When a (100)-oriented PrRh2P2 surface (space group P4/nmm) is calculated with RPBE, the H adsorption energy (RPBE) is -0.36 eV, the ΔE_CH3* (RPBE) is 0.67 eV and the E_ads(H) − E_ads(CH3) (RPBE) is -1.04 eV.